* Cu2CdGeTe3S (Cm): HSE06 + SOC largest principal value of the undoped σ/τ tensor at 600 K 0.0060 ×10¹⁸ per Ω m s, largest principal value of the undoped σ/τ tensor at 900 K 0.098 ×10¹⁸ per Ω m s, second-highest principal conductivity over scattering time at 600 K without doping 0.0040 ×10¹⁸ per Ω m s, second-highest principal conductivity over scattering time at 900 K without doping 0.070 ×10¹⁸ per Ω m s, undoped electrical conductivity over relaxation time along the third principal axis at 600 K 0.0035 ×10¹⁸ per Ω m s, undoped electrical conductivity over relaxation time along the third principal axis at 900 K 0.062 ×10¹⁸ per Ω m s
* Pt5TlAs (P4/mmm): HSE06 + SOC undoped electrical conductivity over relaxation time at 300 K 180 ×10¹⁸ per Ω m s, undoped electrical conductivity over relaxation time at 600 K 190 ×10¹⁸ per Ω m s, undoped electrical conductivity over relaxation time at 900 K 190 ×10¹⁸ per Ω m s